Within r2SCAN+rVV10, the In_i defect in Cd2TeSe [P-4m2] is found to have a binding energy of one added In atom of -2.08 eV, a volume that one added In atom takes up of 33.9 Å³ and a change of the cell's net moment with one In atom added of 0.00 μB.